First-principles data

We ran r2SCAN+rVV10 on ClF3 adsorbed on α-cristobalite SiO2(101) with 2.4 OSiMe3 and 2.4 OH per nm² (coverage 0.61 per nm², intact) (remark: not checked against measurements; distant slab atoms move, so it may depend on the cell's size; one of several forms of this termination; at best metastable, as a reacted form is lower in r2SCAN+rVV10) and found that its adsorption energy (negative if bound) is -0.71 eV.